Computed values

We ran r²SCAN and r²SCAN+rVV10 on Al7Te10 in R32 and found that its electronic contribution to the dielectric constant is 6.98, its vibrational part of the static dielectric constant is 2.42, its optical refractive index is 2.64, its birefringence magnitude is 0.074, its below-bandgap Fresnel reflectance is 0.203 and its electronic contribution to the polarizability is 86.9 Å³ per formula unit. When olivine MgNiSiO4 (at 300 kelvin) is calculated with r²SCAN+U, the median heat-carrier MFP is 39 nm, the median velocity of the phonons responsible for heat conduction is 4.3 km/s and the median τ_ph (heat carriers) is 8.3 ps.